compound; space group; method; optical reflectivity R at 450 nm [%]; optical reflectivity R at 550 nm [%]; optical reflectivity R at 633 nm [%]; optical reflectivity R at 650 nm [%]
Mo12Al3Si; Pmmm; r²SCAN; 56; 59; 59; 59
hexagonal Cu₃Fe; P6̄m2; r²SCAN; 57; 59; 62; 63
MgRu2Sb; Fm-3m; r²SCAN; 49; 46; 42; 41
tetragonal Ga₂CuIr₄Ni; P4/mmm; r²SCAN; 53; 55; 54; 54
tetragonal Al₇MgBa₂; P4̄m2; r²SCAN; 62; 59; 60; 60
hexagonal AlAuPd; P6̄2m; r²SCAN; 62; 61; 64; 63
Fe3Rh4Zn; Pmmm; r²SCAN; 60; 58; 58; 59
Pd8AuZn2; C2/m; r²SCAN; 57; 62; 65; 65
h-zirconium ruthenium phosphide; P6̄2m; r²SCAN; 51; 53; 51; 51
Ti4InSnN2; P-6m2; r²SCAN; 49; 54; 55; 55
orthorhombic hafnium tritelluride (HfTe₃); Cmcm; r2SCAN+rVV10; 30; 37; 40; 41
monoclinic La₆SbAs₃Se₂; C2/m; r2SCAN+rVV10; 30; 30; 29; 28
tetragonal Sn₃Pd₄Sr₂Ge; P4̄m2; r²SCAN; 45; 67; 73; 74
monoclinic SnAu₂Ag₄; C2/m; r²SCAN; 64; 71; 72; 72
orthorhombic Pt₂CoZr₆; Amm2; r²SCAN; 54; 57; 57; 57
cubic Ru₃Ta; Pm3̄m; r²SCAN; 66; 50; 61; 62